Within HSE06-D3(BJ)//r²SCAN+rVV10, the etch step (*O)2GeF2 + HCl(g) → (*O)GeClF2 + *OH (HCl breaking the Ge-O back bond; once the site has reacted with 1 HF; Ge in place of the reacting Si atom) on (101)-oriented α-cristobalite SiO2 with 4.9 single surface silanol groups per square nanometer (A_cell = 1.63 nm²) (remark: not checked against measurements) is found to have a pre-reaction adsorption energy (negative = favorable) of -0.41 eV and a ΔE (separated reactants → product) of -0.46 eV.

An O atom (bonded to 2 In and 1 Ga; 1.96 Å from the defect) at interstitial H (charge -1; as a hydroxyl; nearest metals Zn at 2.6 Å, In at 2.8 Å, Ga at 2.9 Å, Ga at 2.9 Å and In at 3.1 Å) in amorphous InGaZnO4 of low density (5.53 g/cm³) was studied in LAK on r²SCAN geometries (remark: such values missed their lab check; a learned potential made the glass; it may ionize in a larger cell; metals trap two of the electrons, and in HSE06 such forms are almost never as stable as charge +1), where its ¹⁷O quadrupolar coupling constant C_Q equals 4.00 MHz.

Within HSE06 ΔSCF, an As atom (bonded to 1 Ga at 2.47 Å, 1 As at 2.49 Å and 1 In at 2.65 Å; 2.3 Å from the defect's centre; 1.0 Å into the In0.5Ga0.5As from the interface) at a regular As-As bond with added H (charge +1; 1.4 Å into the In0.5Ga0.5As from the interface) in a stack of Al2O3 on arsenic-terminated (001) In0.5Ga0.5As (remark: atoms' shifts narrowly missed their lab check; one small model of the interface; the alloy is an ordered stand-in) is found to have an As 3d binding energy shift referenced to the average in the interior of defect-free In0.5Ga0.5As of 0.41 eV.

The reaction HfCp2Me2 → Hf(C5H5)2Me* + Me* (HfCp2Me2 = bis(cyclopentadienyl)dimethylhafnium) at a full inhibitor layer of acetylacetone (enol) (bound by Hacac → C5H7O2* + ½ H2; 2.7 per nm²) on W(110) (clean surface) (in-plane cell area 1.48 nm²) was studied in optB88-vdW//r²SCAN+rVV10 (remark: not checked against measurements; from a constrained structure, not a true saddle; the inhibitors move aside, over an unknown barrier), where its energy of the transition state with respect to the separated reactants equals 1.70 eV, its barrier height measured from the adsorbed state equals 2.50 eV and its change in transition-state energy on inhibition, inhibited minus uninhibited, most favourable site on each surface equals 3.26 eV.

The initial uptake of tetrakis(dimethylamido)titanium after the inhibitor aniline (100 Pa; a full layer wherever it stays) on pristine Ru(0001) compared to a-SiO2 with a surface OH density of 4.1 per nm² (precursor supplied at 10 Pa) was studied in transition-state theory on optB88-vdW//r²SCAN+rVV10 (no better than guessing on published processes) (remark: r2SCAN+rVV10 missed its lab check on sticking probabilities; first steps on ideal surfaces, not a film's selectivity; one patch of a glass that a learned potential made; the slab has a lower form; this approach missed its lab check on selectivity; uptake on Ru(0001) may be too high; uptake on SiO2 may be too high), where its log10 of the uptake rate ratio of Ru(0001) to SiO2 at 150 °C equals -4.4, its log10 of the uptake rate ratio of Ru(0001) to SiO2 at 250 °C equals -5.6 and its log10 of the uptake rate ratio of Ru(0001) to SiO2 at 350 °C equals -6.4.

Hf0.5Zr0.5O2:Ga (Pca2₁, 6.25% cation-site substitution, 1.56% of O sites vacant for charge balance) (lattice-matched to the polar phase's (111) plane under +3% biaxial strain, own minimum-energy orientation, cation disorder from a single Hf15Zr15Ga2O63 SQS) was studied in DFT-r2SCAN (remark: not checked against measurements; the best-oriented polar phase is strongly distorted), where its relative phase energy with the monoclinic film taken as zero equals 46.4 meV per formula unit.

the gas-phase reaction TiCl4 + H2 → TiHCl3 + HCl was studied in ωB97M-V//PBE0-D3(BJ) (remark: not checked against measurements), where its ΔH_298K for the reaction equals 151.0 kJ mol⁻¹, its ΔG (298 K, 1 bar) equals 139 kJ mol⁻¹, its ΔG (500 K, 1 bar) equals 131 kJ mol⁻¹ and its ΔG (700 K, 1 bar) equals 123 kJ mol⁻¹.

Within HSE06//r²SCAN+rVV10, the reaction H(surface) + 1/2 I2(g) → I(surface) + 1/2 H2(g) on Si(100)-(2×1), with one H on each dimer atom, after replacing 3.4 H per nm² by I (1.18 nm² cell) (remark: r2SCAN+rVV10 missed its lab check on metals) is found to have a mean energy of reaction for building up this coverage from zero of -0.79 eV.

Within HSE06 on r²SCAN geometries, an O atom (bonded to 2 In and 2 Ga; 3.99 Å from the defect) at interstitial H (charge -1; as H on metal; nearest metals In at 2.0 Å, In at 2.0 Å, In at 2.8 Å, In at 2.9 Å and In at 3.0 Å) in amorphous In-Ga-Zn oxide (In:Ga:Zn = 3:1:1) (remark: such values missed their lab check; a learned potential made the glass; usually not the lowest form at this charge; includes a lasting rearrangement of the glass) is found to have a ¹⁷O quadrupolar coupling constant C_Q of 2.65 MHz.

Bi on W's site in free-standing monolayer 2H-WSe2 was studied in dielectric-dependent range-separated hybrid r²SCAN (remark: such values missed their lab check), where its (−/2−) level relative to the valence band maximum equals 2.35 eV, its (−/2−) level's depth below the conduction band minimum equals 0.23 eV and its charge-state transition energy E(-1/-2) on the absolute vacuum scale equals -3.42 eV.

An O atom (bonded to 1 Ga and 2 Zn; 3.65 Å from the defect) at interstitial H (charge -1; as H on metal; nearest metals Ga at 1.6 Å, Zn at 2.4 Å, Ga at 3.0 Å, Ga at 3.2 Å and Zn at 3.3 Å) in amorphous oxide of Ga and Zn in the atomic ratio 1:1 was studied in HSE06 on r²SCAN geometries (remark: such values missed their lab check; a learned potential made the glass; usually not the lowest form at this charge), where its ¹⁷O quadrupolar coupling constant C_Q equals 5.26 MHz.

The reaction In(CH3)3(g) → In(CH3)2* + CH3* (dissociative adsorption; In(CH3)2 goes to the P atom and CH3 to the Ga atom) at the two atoms of one dimer (bare Ga and bare P) on pristine mixed-dimer-terminated GaP(001)-2×4 (in-plane supercell area 2.36 nm²) was studied in r²SCAN+rVV10, where its interatomic distance of the newly created In-P bond in the reaction product equals 2.51 Å and its interatomic distance of the newly created C-Ga bond in the reaction product equals 1.99 Å.